First-principles data

According to r2SCAN+rVV10, hexagonal Ba2PdAgSb2 [P-6m2, no. 187] has a per-atom electron population of the occupied Ba(5p) states of 6.0, a Ba 5p-band center vs. EF (occupied states) of -13.33 eV, a per-atom electron population of the occupied Pd(4d) states of 9.5, a Pd 4d-band center vs. EF (occupied states) of -2.33 eV, a per-atom electron population of the occupied Ag(4d) states of 9.8 and an Ag 4d-band center vs. EF (occupied states) of -4.77 eV. According to r2SCAN+U, LiYCoF6 [P42nm] has a per-atom electron population of the occupied Y(4d) states of 0.9, a DOS-weighted average of E − E_VBM over occupied Y 4d states of -4.31 eV, a per-atom electron population of the occupied Co(3d) states of 7.1, a DOS-weighted average of E − E_VBM over occupied Co 3d states of -2.05 eV, a per-atom electron population of the occupied F(2p) states of 5.7 and a DOS-weighted average of E − E_VBM over occupied F 2p states of -3.66 eV. At the r²SCAN level, Ca8Zn2Al [Immm] shows a per-atom electron population of the occupied Zn(3d) states of 10, a Zn 3d-band center vs. EF (occupied states) of -6.93 eV, a per-atom electron population of the occupied Al(3p) states of 3.9 and an Al 3p-band center vs. EF (occupied states) of -1.10 eV. At the r²SCAN level, Y4Ag3Ga [R-3m] shows a per-atom electron population of the occupied Y(4d) states of 2.1, an Y 4d-band center vs. EF (occupied states) of -2.01 eV, a per-atom electron population of the occupied Ag(4d) states of 9.7, an Ag 4d-band center vs. EF (occupied states) of -5.25 eV, a per-atom electron population of the occupied Ga(4s) states of 1.2 and a Ga 4s-band center vs. EF (occupied states) of -6.34 eV.